Crystal & Symmetry & System & Method & Remark & Result \\
\hline
Cs2SnClBr5 & I4mm & - & OFR2 & doubtful & harmonic average of the effective mass of holes over crystal directions 1.157 m0 \\
W3Se2Te4 & P3m1 & +0.8% strain applied along the [1-100] axis & DFT (LDA) & - & harmonic average of the effective mass of holes over crystal directions 0.644 m0 \\
C4H8N3O4As & P1 & at 1 gigapascals & N12 & doubtful & harmonic average of the effective mass of holes over crystal directions 4.874 m0 \\
PbGeSi4N8 & I-4 & [100]–[001] shear strain: +3% & mBJ & doubtful & harmonic average of the effective mass of holes over crystal directions 1.596 m0 \\
MgK2SiSe4 & I-42m & - & DFT-PBEsol & - & harmonic average of the effective mass of holes over crystal directions 1.242 m0 \\
AlGeTaO6 & P42nm & uniaxially strained by +3% along [001], zero transverse strain & DFT (r2SCAN) & - & harmonic average of the effective mass of holes over crystal directions 1.602 m0; energy relative to the unstrained structure 13.52 meV/atom; uniaxial normal stress (compression negative) 14.57 GPa \\
Ga2S2Te & I41md & +0.5% strain applied along the [100] axis & TASK & - & harmonic average of the effective mass of holes over crystal directions 1.948 m0 \\
C9H5N & P-1 & at 1.5 gigapascals & PBEsol+D3 & doubtful & harmonic average of the effective mass of holes over crystal directions 2.080 m0 \\
AgYTe2 & I-42d & - & DFT (r2SCAN) & doubtful & harmonic average of the effective mass of holes over crystal directions 1.366 m0 \\
ordered Mg0.6Hg0.4Se & I-4m2 & (001) biaxial strain, ε = +1.5% & DFT (r2SCAN) & - & harmonic average of the effective mass of holes over crystal directions 0.405 m0; energy relative to the unstrained structure 1.541 meV/atom; ⟨σ_∥⟩ (tension positive) 0.598 GPa \\
In3GaAl2As6 & C222 & - & AM05 & - & harmonic average of the effective mass of holes over crystal directions 0.092 m0 \\
InTlF6 & R-3 & - & DFT (r2SCAN) & doubtful: it relaxed to a cell whose proportions differ from the given one's by over 8% & harmonic average of the effective mass of holes over crystal directions 2.192 m0 \\
C5H12O4 & I-4 & - & v2-sregTM & - & harmonic average of the effective mass of holes over crystal directions 3.002 m0 \\
Sb2TeO6 & Ccce & - & SCAN & - & harmonic average of the effective mass of holes over crystal directions 1.419 m0; median ħω of optical transitions 5.906 eV \\
C38H22 & P21/c & at 1 gigapascals & rVV10 & doubtful: two programs disagree under rVV10 & harmonic average of the effective mass of holes over crystal directions 2.665 m0 \\
C7H8Cl2O4 & C2 & at 2 gigapascals & rVV10 & doubtful: two programs disagree under rVV10 & harmonic average of the effective mass of holes over crystal directions 7.122 m0 \\